Simulation summary

When orthorhombic Lu₂Ir₃Si₅ (Ibam, No. 72) (r2SCAN structure, axes c < a < b) is calculated with HSE06 + Boltzmann transport with a constant mean free path (remark: the same calculation in r2SCAN missed its lab check), the ordinary low-field Hall coefficient R_H for B ∥ a at 295 K (negative for electrons) is 8.87 ×10⁻¹⁰ m³/C, the weak-field ordinary Hall coefficient at 295 K with the magnetic field along the b axis is 0.154 ×10⁻¹⁰ m³/C, the ordinary Hall coefficient R_0 in the low-field limit (T = 295 K, H ∥ c, negative for electrons) is 6.04 ×10⁻¹⁰ m³/C and the directional mean of the ordinary Hall coefficient for ω_cτ ≪ 1 at 295 K (R_H < 0 for electrons) is 5.02 ×10⁻¹⁰ m³/C.
We ran r²SCAN+rVV10 on HCl on the fully Si–H terminated Si(111) surface (coverage 0.87 per nm², intact) (remark: not checked against measurements) and found that its E_ad (negative values indicate attraction to the surface) is -0.12 eV.
We ran ωB97M-V//ωB97X-D3(BJ) on gaseous TiCpBr3 (name: tribromo(cyclopentadienyl)titanium) (remark: not checked against measurements) and found that its IP_vert is 9.41 eV, its adiabatic IP is 9.24 eV, its EA (vertical) is 2.14 eV, its adiabatic EA is 2.64 eV and its vertical detachment energy (VDE) of the anion is 2.89 eV.
We ran HSE06+D3(BJ)//r²SCAN+rVV10 on a 4-atom Ag cluster on bare wurtzite ZnO(10-10) (lowest form found, unreacted with the surface) (remark: the same calculation in r2SCAN+rVV10 missed its lab check) and found that its energy gain per atom on clustering of isolated adatoms (positive if clustering is favorable) is 0.86 eV, its binding energy per atom relative to free atoms (positive = bound) is 1.99 eV and its E_frag (2 + 2 atoms, fragments adsorbed) is 0.37 eV.
When an In atom (bonded to 6 O; 3.40 Å from the defect) at an O vacancy (charge 0; the missing O was bonded to 1 In and 3 Zn; nearest metals In at 1.5 Å, Zn at 1.7 Å, Zn at 2.4 Å, Zn at 2.4 Å and In at 3.4 Å) in amorphous In-Zn oxide (In:Zn = 1:1) is calculated with LAK on r²SCAN geometries (remark: such values missed their lab check, which had only other elements; a learned potential made the glass), the ¹¹⁵In quadrupolar coupling constant C_Q is 243 MHz.
When the reaction AlCl* → Al* + Cl* on Ni(111) is calculated with rev-vdW-DF2 (remark: this method missed its lab check), the barrier height from the adsorbed reactant to the transition state is 0.85 eV and the apparent activation energy relative to the gas-phase reactant is -2.09 eV.
When an isolated neutral B–Os atom pair (lowest electronic state found, head-on collision, by centre-of-mass energy) is calculated with scalar-relativistic LDA (remark: not checked against measurements; lacks spin-orbit coupling, which matters here), the apsis of the collision at 1 eV is 1.310 Å, the apsis of the collision at 3 eV is 1.270 Å, the apsis of the collision at 10 eV is 1.174 Å, the apsis of the collision at 30 eV is 1.026 Å, the apsis of the collision at 100 eV is 0.812 Å and the apsis of the collision at 300 eV is 0.614 Å.
We ran HSE06 on r²SCAN geometries on an In atom (bonded to 6 O at 2.06 to 2.57 Å) in a-In-Ga-O (cation ratio In:Ga = 2:1) (defect-free, quenched sample 1) (remark: such values missed their lab check, which had only other elements; a learned potential made the glass) and found that its ¹¹⁵In quadrupolar coupling constant C_Q is 239 MHz.
We ran r²SCAN molecular dynamics on one impact of a neutral 5 eV H atom on a-SiO₂ with 1.4 free OH/nm² (incident along the normal, on a line that passes 0.34 Å from O 0.6 Å below the top and 1.46 Å from Si 1.2 Å below the top, slab at 0 K, at the moment of the greatest force on the projectile) (remark: one trajectory, not a mean; a learned potential made the glass) and found that its projectile force F_proj is 22.2 eV/Å, its distance r from the incident particle to the nearest O atom is 0.77 Å, its instantaneous penetration depth of the projectile from the topmost host atom (negative above it) is 0.02 Å and its projectile KE is 1.04 eV.
We ran r²SCAN+rVV10 on a free-standing rutile (P42/mnm) TiO₂(101) slab with 6 cation layers (2×1 cell, with 1 NH3 taken up on each face per 50 Å² cell) (remark: not checked against measurements) and found that its cation interlayer relaxation Δd_1,2 vs. bulk (counted from the surface inward, top and bottom averaged) is -4.8 %, its cation interlayer relaxation Δd_2,3 vs. bulk (counted from the surface inward, top and bottom averaged) is 3.2 % and its cation interlayer relaxation Δd_3,4 vs. bulk (counted from the surface inward, top and bottom averaged) is -2.2 %.
When the reaction O-ZnEt* + H2O → O-Zn(OH)* + C2H6 (co-reactant's ligand exchange; following O-H* + ZnEt2 → O-ZnEt* + C2H6; the grafted Zn is bonded to one O and one OH of the surface) on hydroxylated bixbyite In₂O₃(111), OH_br density = 3.4 nm⁻² (br = bridging) (1.78 nm² cell) is calculated with ωB97M-V//r²SCAN+rVV10 (remark: not checked against measurements), the ΔE_ads before reaction (negative if bound) is -1.02 eV, the reaction energy from separated reactants to separated products is -0.42 eV, the overall reaction energy at the best site found, separated reactants to separated products is -0.63 eV, the reaction energy excluding product desorption (separated reactants to adsorbed products) is -0.79 eV and the product desorption energy is 0.37 eV.
When gaseous Zn(SiH3)⁻ (anion of: (silyl)zinc) is calculated with ωB97M-V//ωB97X-D3(BJ), the ground-state multiplicity is 1.
We ran rev-vdW-DF2//r²SCAN+rVV10 on the reaction Ru(chd)(CO)3 → Ru(chd)(CO)2* + CO* (Ru(chd)(CO)3 = tricarbonyl(1,3-cyclohexadiene)ruthenium) at a full inhibitor layer of ethanol (bound by EtOH → C2H5O* + ½ H2; 5.7 per nm²) on bare Ru(0001) (1.57 nm² cell) (remark: not checked against measurements; the inhibitors move aside, over an unknown barrier; the top may be a constrained point on the way into the layer) and found that its TS energy relative to separated reactants is 0.52 eV and its ΔE_TS = E_TS(with inhibitor) − E_TS(without inhibitor), best site on each surface is 3.96 eV.
When the Σ31 (651)[-111] symmetric tilt grain boundary in bcc Nb is calculated with PBEsol (remark: the same calculation in r2SCAN missed its lab check; may depend on the cell's size), the γ_GB is 0.895 J m⁻².
We ran PBE0-D3(BJ)//ωB97X-D3(BJ) on the gas-phase dissociation c-C3F6 → C3F5 (SMILES F[C]1C(F)(F)C1(F)F) + F (parent molecule: hexafluorocyclopropane) (remark: not checked against measurements) and found that its 0 K bond dissociation energy is 4.84 eV.
When an O atom (bonded to 2 In and 1 Ga; 3.60 Å from the defect) at an O vacancy holding one H (charge +1; as H on metal; the missing O was bonded to 2 In and 2 Zn; nearest metals In at 2.2 Å, Zn at 2.3 Å, Zn at 3.2 Å, In at 3.3 Å and Ga at 3.5 Å) in amorphous InGaZnO4 of low density (5.24 g/cm³) is calculated with HSE06 on r²SCAN geometries (remark: such values missed their lab check; a learned potential made the glass; includes a lasting rearrangement of the glass), the ¹⁷O QCC (C_Q) is 4.47 MHz.
We ran r2SCAN on the undissociated 60° dislocation in cubic germanium (Fd3̄m, No. 227) (Burgers vector 1/2⟨110⟩, line along ⟨110⟩, glide plane (111), core structure: glide set, with a 5/7 ring and its core atoms paired along the line, dipole array with cores 20 Å apart) (remark: not checked against measurements) and found that its lower bound of the signed atomic volume change (Voronoi, vs. bulk) at the core is -8.5 % and its upper limit of the per-atom Voronoi volume change with respect to the perfect crystal, core region is 16.2 %.
When rs-Al₀.₆₇Sc₀.₃₃N with 16.7 cation% Lu (stress-free, one quasi-random Al24Sc16Lu8N48 cell) is calculated with HSE06 on r²SCAN+rVV10 geometries (remark: this method missed its lab check), the calculated energy gap (counting any defect levels) is 1.74 eV.
We ran PBEsol on the close-packed A-step edge (square microfacet) on the (111) face of cobalt disilicide (fluorite structure, unreconstructed, terrace ending in a whole Si-Co-Si layer, one layer high, from the vicinal (223) surface with terraces 15.2 Å wide, second lowest-energy edge termination in PBEsol at midway chemical potentials, whose least coordinated atom is Si with 5 neighbours, stoichiometric) (remark: the same calculation in r2SCAN+rVV10 missed its lab check) and found that its E_step per period along the step is 1203 meV and its step energy per unit length is 320.1 meV/Å.
When the elementary step AlH(CH₃)Cl* → AlH(CH₃)* + Cl* at the Al/Rh-terminated (110) surface of RhAl is calculated with RPBE//rev-vdW-DF2, the barrier height from the adsorbed reactant to the transition state is 0.18 eV and the apparent activation energy relative to the gas-phase reactant is -1.70 eV.
When the gas-phase reaction BCl3(SMe2) → BCl3 + Me2S is calculated with r²SCAN-D4//PBE0-D3(BJ) (remark: this method missed its lab check), the reaction enthalpy for bond cleavage at 298 K is 67.1 kJ/mol.
When the Ni_{Hf} defect in monoclinic hafnium oxide (charge +2, spin 1, about C1 symmetry, nucleus: O with 3 Hf at 2.02 to 2.18 Å, 2.76 Å from the atom with the most spin) is calculated with HSE06 (remark: a lower, rearranged state exists), the isotropic hyperfine parameter a for ¹⁷O is -4.86 MHz, the ¹⁷O anisotropic HFCC A_aniso (A∥ = A_iso + 2A_aniso) is -4.02 MHz, the Voronoi spin population of the atom is 0.047 electrons, the site-projected net spin of s character (PAW sphere) is 0.002 electrons and the local p-channel spin population (PAW-sphere projection) is 0.043 electrons.
When one additional Al atom in an amorphous SiOₓ network with x = 1.75 (charge +1, Fermi level at mid-gap, mean over cells' lowest sites) is calculated with DD-PBE0 on r²SCAN geometries (remark: not checked against measurements; the glass is a bond-switching model), the solution energy relative to a free aluminum atom is -1.95 eV.
We ran r²SCAN-D4//ωB97X-D3(BJ) on dissociative electron ionisation of an isolated TiCl(OH) molecule into Ti(OH)⁺, atomic chlorine and 2 outgoing electrons (remark: not checked against measurements; an electronic state is unsure) and found that its thermochemical onset at 0 K is 11.62 eV.